Simulation summary

r2SCAN ΔSCF gives a Ga atom (neighbours O at 1.82, 1.83, 1.87 and 1.89 Å; nearest metal Ga at 2.97 Å) in InGaZnO4 (amorphous) (melt-quench model no. 4, without defects) (remark: not checked against measurements; a learned potential made the glass) a ΔE_B(Ga 2p) with respect to the pristine-film Ga average of -0.08 eV.
r2SCAN ΔSCF predicts that a Ga atom (with a share of the trapped electrons; neighbours O at 1.88, 1.94, 2.04 and 2.07 Å; nearest metal Ga at 2.60 Å; 1.63 Å from the defect) at an O vacancy (charge 0; the missing O was bonded to 3 Ga; nearest metals Ga at 1.4 Å, Ga at 1.6 Å, Ga at 2.1 Å, Ga at 3.0 Å and Ga at 3.4 Å) in Ga2O3 (amorphous) (remark: not checked against measurements; a learned potential made the glass) has a ΔE_B(Ga 2p) with respect to the pristine-film Ga average of -0.25 eV.